Calculated properties

When Cd7S5Se2 (I-4m2) (+3.38% shear strain between [001] and [110]) is calculated with rSCAN, the calculated bandgap is 1.28 eV. When WMoSe2Te2 (#8) (+2.4% [010] uniaxial strain, lateral dimensions fixed) is calculated with rev-vdW-DF2, the calculated bandgap is 0.73 eV. When InCrBr3 (#14) (under biaxial strain of -1.5% in the (001) plane) is calculated with HSE06, the calculated bandgap is 2.33 eV. We ran PBE on HfSi2N4 (#6) and found that its calculated bandgap is 2.46 eV.